DFT results

compound  space group  case  functional  remark  result
Si  #227  hydrogen interstitial at the Lomer edge dislocation, Burgers vector 1/2⟨110⟩, line along ⟨110⟩, glide plane (001), core structure: 5/7 ring, one defect per 15.4 Å of line  r2SCAN  this method missed its lab check; the crystal between the cell's cores is strongly sheared  binding energy to the dislocation (positive if they attract, Fermi level at mid-gap, charge 0 at the core and +1 in the bulk) 0.83 eV; binding energy to the dislocation (positive if they attract, charge +1) 0.64 eV; binding energy to the dislocation (positive if they attract, charge 0) 1.06 eV
amorphous InGaZnO4 with a low mass density of 4.75 g cm⁻³  -  O atom (neighbours Zn at 1.87 Å (which has 3 O), Zn at 1.95 Å (4 O), Ga at 2.04 Å (3 O); 2.96 Å from the defect) at an O vacancy (charge 0; the missing O was bonded to 1 In and 2 Ga; nearest metals Ga at 1.5 Å, In at 1.9 Å, Ga at 2.7 Å, Zn at 3.2 Å and Zn at 3.3 Å), 1 eV broadening applied, energy calibrant: measured ZnO peak  r2SCAN with a full core hole  such values missed their lab check; a learned potential made the glass  onset of the O K-edge absorption (where the cross-section reaches 0.25 Mb) 531.61 eV; centroid of the O K-edge absorption (over 528 to 548 eV) 538.41 eV; peak energy of the O K-edge absorption (1st of 3 peaks) 533.0 eV; peak energy of the O K-edge absorption (2nd of 3 peaks) 536.6 eV; peak energy of the O K-edge absorption (3rd of 3 peaks) 539.0 eV
hydroxylated monoclinic ZrO2(-111) with 4.5 bridging OH nm⁻²  -  reaction O-H* + Ru(EtCp)2 → O-Ru(EtCp)* + EtCpH (Ru(EtCp)2 = bis(ethylcyclopentadienyl)ruthenium) at a full inhibitor layer of (dimethylamino)trimethylsilane (bound by SiMe3(NMe2) + H* → SiC3H9* + C2H7N; 3.0 per nm²), 1.33 nm² supercell  optB88-vdW//r2SCAN+rVV10  not checked against measurements; from a constrained structure, not a true saddle  transition-state energy (relative to the separated reactants) 5.13 eV; activation barrier (from the adsorbed state) 5.89 eV; shift of the transition-state energy by the inhibitor (inhibited less uninhibited surface, each at its best site) 4.60 eV
free-standing Hf0.5Zr0.5O2 slab (parent phase: tetragonal P42/nmc, orientation: (001), cation layers: 4)  -  indexed on a 3.6 × 3.6 × 5.2 Å cell, Hf and Zr in alternate planes, in-plane lattice relaxed, with areas as cut, bare  HSE06 on r2SCAN+rVV10 geometries  not checked against measurements  energy of the crystal that it was cut from relative to the bulk monoclinic (P21/c) phase 124.3 meV per cation
C  #227  iron substitutional, neutral charge state  r2SCAN  -  on-site force constant of Fe (in any direction) 46.1 eV/Å²
ZnO  P63mc  wurtzite structure, in shear on (11-20) along [0001], other stresses relaxed  r2SCAN  -  volume change (at 21% shear strain) -2.0 %; volume change (at 24.5% shear strain) -2.9 %
beta-N4Si3  -  silicon self-interstitial, charge -3, C3h symmetry, atom: the defect's Si, with 3 Si and 3 N as neighbours  r2SCAN  -  on-site force constant (stiffest axis, with all other atoms held) 21.3 eV/Å²; on-site force constant (middle axis, with all other atoms held) 21.2 eV/Å²; on-site force constant (softest axis, with all other atoms held) 5.37 eV/Å²
α-cristobalite SiO2 (101) with silanol number αOH = 4.9 nm⁻² (single silanols)  -  C atom (in C6H6N; bonded to N and 2 C) of the adsorbed product of the step OH* + aniline → NHPh* + H2O, 0.61 nm⁻² coverage  PBEsol ΔSCF on r2SCAN+rVV10 geometries  its lab check passed, but had no case like this; the product may have lower forms  core-level C 1s binding energy (from the vacuum level of the adsorbate-free surface, calibrated to one measured line) 291.44 eV